Computed values

Crystal  Space group  Theory  Remark  Result
C14H9LaN2O10  P-1  r²SCAN+rVV10  -  elastic stiffness constant C$_{45}$ 4.3 GPa; elastic stiffness constant C$_{46}$ -14.2 GPa; elastic stiffness constant C$_{56}$ -3.9 GPa
Sn1 Te3 Y1  C2/m, #12  r²SCAN+rVV10  -  electronic density of states at the Fermi level N(E$_F$) 0.060 per eV per atom
Np3 O12 Pt1 Tl2  R-3m, #166  r²SCAN shifted to the HSE06 gap  -  n$_o$(589 nm) 2.41; refractive index at 589 nm for light polarized along c 2.51
ScFeCoB2  I-4m2  r2SCAN  metallic, and in good metals electrons carry most of the heat  Pugh ratio (K/G) 1.83; P-wave velocity V$_P$ 7.89 km s⁻¹; sound velocity v$_T$ (shear mode) 4.43 km s⁻¹; Debye velocity 4.93 km s⁻¹; Debye temperature 675 K; κ$_{min}$ 2.0 W/(m·K)